Calculated properties

Within DFT-r2SCAN, Mg6Cd2SeS7 (P3m1) is found to have a formation energy of -1.43 eV/atom.
VO(AsO4) (vanadyl arsenate) (P4/n) was studied in r2SCAN+U, where its ε_s equals 13.3.
Within DFT-PBEsol, the (111) surface of Cu3Au-type PdCu3 is found to have a surface energy σ of 1.62 J/m2.
Within DFT-HSE06, NaCaTi2W2Co4GeAs5 (Pm) is found to have a calculated minimum direct band gap of 0.83 eV.
CuCoO2 delafossite (temperature: 300, grain: 20, mass of: Co, mass: 27.0) was studied in Boltzmann equation in the hybrid HSE06, with Co's mass set to 27, where its average κ_L at room temperature (HSE06 BTE, one element's mass modified) equals 128.81 W/(m·K), its κ_L along the highest-κ_L direction with one element's mass modified (BTE, HSE06, 300 K) equals 138.25 W/(m·K), its smallest principal value of the HSE06 BTE lattice thermal conductivity tensor at room temperature with the mass of one element artificially altered equals 109.94 W/(m·K), its ratio of maximum to minimum directional lattice thermal conductivity at room temperature from the Boltzmann transport equation with HSE06 and a modified atomic mass for one element equals 1.26, its HSE06-BTE mean phonon thermal conductivity κ_ph at room temperature with no isotope disorder and the mass of one element substituted equals 131.89 W/(m·K) and its average fractional linewidth Γ/ω at room temperature from the HSE06 phonon BTE with a fictitious mass for one atomic species equals 0.58 %.
Ru2ZnGa4Ge (P4_2/m) (temperature: 300) was studied in Boltzmann equation in r2SCAN, where its r2SCAN BTE lattice thermal conductivity at room temperature, averaged over x, y and z equals 4.39 W/(m·K), its 300 K lattice thermal conductivity (LTC) in the lowest-κ direction from r2SCAN Boltzmann transport calculations equals 3.92 W/(m·K), its κ_L,max/κ_L,min at room temperature (r2SCAN, BTE) equals 1.18, its average phonon linewidth-to-frequency ratio at room temperature from the Boltzmann transport equation with r2SCAN equals 1.44 % and its Wigner coherence term as a fraction of the total lattice thermal conductivity at room temperature (r2SCAN, Boltzmann transport) equals 6.29 %.
Within HSE06+D3, CuAlSi2P4 (I-42m) is found to have a calculated minimum direct band gap of 1.26 eV, a crystal density of 3.14 g cm⁻³ and an E_hull (compound itself excluded from the hull) of 36 meV per atom.
Zr3Mo3GeC5 (R3m) was studied in DFT-r2SCAN, where its logarithmic average phonon frequency ω_log in r2SCAN equals 8.7 meV, its r2SCAN London penetration depth λ_L in the clean limit equals 154 nm, its r2SCAN superconducting coherence length in the clean limit equals 3 nm, its relative spread of the superconducting gap Δ_k across the Fermi surface in r2SCAN equals 62 % and its electron–phonon coupling constant times mean square phonon energy in r2SCAN equals 1014 meV².
HfZn (Pm-3m) was studied in DFT-r2SCAN, where its atomic volume equals 17.6 Å^3/atom.
The (331) surface of FeAl3N4 (P-43m) was studied in DFT-r2SCAN (remark: may be polar), where its surface energy σ equals 2.44 J/m2.
Zr2CI2 (P-3m1) was studied in r2SCAN+D4, where its formation energy equals -1.06 eV/atom.
Li2SnSe2Cl2 (R-3m) was studied in r2SCAN with the gap of HSE06, with independent particles, where its film extinction coefficient at 193 nm equals 1.31 and its index of refraction of the film at 193 nm equals 2.01.
Within r2SCAN+rVV10, for the best-conducting or the mean polarisation, BaMn2Te6 (I4/mmm) is found to have a lowest plasmon excitation energy (polarization-averaged or polarized along the best-conducting direction) of 2.38 eV.
Within HSE06+D3, ordered In0.5Ga0.5Te (R3m) is found to have a calculated minimum direct band gap of 0.86 eV, a crystal density of 5.85 g cm⁻³ and an E_hull (compound itself excluded from the hull) of 28 meV per atom.
Within DFT-r2SCAN, ordered Hg0.25Cd0.25Zn0.5S (I-42m) is found to have an elastic shear modulus of 23 GPa and a modulus of elasticity of 63 GPa.
ZrNiH3 (Cmcm) was studied in r2SCAN, from the Fermi surface, where its mean free-carrier plasma frequency ω_pl equals 3.98 eV.
The (114) surface of NaIn5Te8 (I-4m2) was studied in r2SCAN+rVV10 (remark: perhaps lowered by a distortion), where its surface energy σ equals 0.35 J/m2.
The (010) surface of RuBeSi (Fdd2) was studied in DFT-r2SCAN, where its vacuum work function equals 4.55 eV.
YNiAl4Si2 (R-3m) was studied in DFT-r2SCAN, where its formation energy equals -0.49 eV/atom.
Within DFT-PBEsol, the (331) surface of Sc2NiIn (Fm-3m) (spin polarization neglected) is found to have a vacuum work function of 3.93 eV.
Within Meep, on r2SCAN with the gap of HSE06, Ca2AgI5 (C2/m) is found to have a wire-grid polarizer extinction ratio at 193 nm of 35.6 dB and an optical transmission through the wire-grid polarizer (WGP) at 193 nm of 29 %.
Within DFT-r2SCAN, BeCN2 (Pna2_1) is found to have a calculated VBM–CBM gap of 6.02 eV.
KW3Te3 (P6_3/m) was studied in r2SCAN+rVV10, where its crystal density equals 8.69 g cm⁻³, its E_hull (compound itself excluded from the hull) equals -32 meV per atom, its cohesive energy equals 5.18 eV/atom and its total DOS at the Fermi energy equals 0.16 per eV per atom.
HfRuTe (F-43m) was studied in DFT-r2SCAN, where its formation energy equals -0.72 eV/atom.
Within r2SCAN+rVV10, Sr4Sn2Se9 (Pbam) is found to have a crystal density of 5.18 g cm⁻³, an E_hull (compound itself excluded from the hull) of 4 meV per atom and a cohesive energy of 4.07 eV/atom. When it is measured, the density is 5.2 g/cm³ (orthorhombic, 200 K, X-ray density).
The (011) surface of TlAuS (Pmma) was studied in DFT-r2SCAN, where its surface energy σ equals 0.21 J/m2.
Within r2SCAN, with independent particles, LaBr2 (lanthanum dibromide) (I4/mmm) is found to have a film extinction coefficient at 193 nm of 1.05 and an index of refraction of the film at 193 nm of 2.88.
CsNi2P2 (I4/mmm) was studied in DFT-r2SCAN, where its elastic shear modulus equals 29 GPa and its modulus of elasticity equals 72 GPa.
Al7Si2P7 (R3m) was studied in DFT-r2SCAN, where its ε_s equals 10.2.
Within DFT-r2SCAN, the (100) surface of GeSi2N2 (Cmc2_1) (remark: may be polar) is found to have a surface energy σ of 2.08 J/m2.
The (10-10) surface of KGeAs (P6_3mc) was studied in r2SCAN+rVV10, where its surface energy σ equals 0.60 J/m2.
Y3N2F2 (R-3m) was studied in r2SCAN+D4, where its net magnetic moment μ equals 0.00 μB per atom.